HSE06 hybrid DFT run on HfTi3As2P2(11-20) surface in No. 156, 5.3 Å thick finished: density of states within about 0.2 eV of the Fermi level = 0.344 states/eV per atom
HSE06 hybrid DFT run on SrRhSn(100) surface in No. 129, 6.7 Å thick finished: density of states within about 0.2 eV of the Fermi level = 0.448 states/eV per atom
HSE06 hybrid DFT run on Ti2WCo3Ge3(010) surface in No. 38, 10.5 Å thick finished: density of states within about 0.2 eV of the Fermi level = 0.163 states/eV per atom, spin polarisation near the Fermi level = 73.12 %, largest spin moment on one atom = 1.820 μB
r2SCAN meta-GGA run on Sr2Pd4As3 in I-4m2, (100) surface, 4.3 Å film (remark: doubtful) finished: density of states within about 0.2 eV of the Fermi level = 0.693 states/eV per atom
r2SCAN meta-GGA run on Sr2LaAg6, film with its surfaces parallel to the (10-10) planes, ~14 Å thick ({11-20} of the parent hexagonal lattice), outermost Ag replaced by Au (remark: doubtful) finished: density of states within about 0.2 eV of the Fermi level = 0.490 states/eV per atom
vdW-DF3-opt2 run on MgZnBi in C2/m, sheet, 2 layers finished: density of states within about 0.2 eV of the Fermi level = 0.251 states/eV per atom
rVV10 run on MnNiS4 in No. 12, 2D sheet, number of layers: 1 finished: density of states within about 0.2 eV of the Fermi level = 0.287 states/eV per atom, largest spin moment on one atom = 2.724 μB
SCAN+rVV10 run on IrCoPtAl(110) surface in No. 99, 5.9 Å thick finished: density of states within about 0.2 eV of the Fermi level = 0.606 states/eV per atom, spin polarisation near the Fermi level = -31.14 %, largest spin moment on one atom = 2.156 μB
r2SCAN meta-GGA run on AgCu2Al(100) surface in No. 59, 8.6 Å thick finished: density of states within about 0.2 eV of the Fermi level = 0.362 states/eV per atom
r2SCAN meta-GGA run on Ta4W5Mo(110) surface in No. 123, 6.8 Å thick finished: density of states within about 0.2 eV of the Fermi level = 0.899 states/eV per atom
r2SCAN meta-GGA run on LaAgCu(110) surface in No. 12, 7.7 Å thick finished: density of states within about 0.2 eV of the Fermi level = 0.727 states/eV per atom
DFT (PBEsol) run on FeCoPd2(100) surface in No. 139, 3.7 Å thick finished: density of states within about 0.2 eV of the Fermi level = 1.018 states/eV per atom, spin polarisation near the Fermi level = -67.46 %